Zn8AuCd3Ca4 in Cm
functional: MACE-MPA-0 (machine-learned potential)
G_H: 20.90 GPa
VRH-averaged elastic modulus E: 54.26 GPa
max. Γ phonon freq. (computed cell): 167.3 cm⁻¹
formation energy referenced to the Cmcm phases of CaAuZn2 and CaCdZn2: 4.971 meV atom⁻¹
Voigt-Reuss-Hill Poisson ratio ν_VRH: 0.298
longitudinal acoustic velocity (polycrystalline average): 3.481 km/s

Cu3AgBa2As4 in P-4m2, neutral As-on-Cu antisite defect (5-fold site), 30-site supercell
functional: r²SCAN
average outward relaxation of the first-neighbor shell around the defect: 0.142 Å
maximum atomic displacement in the host lattice: 0.174 Å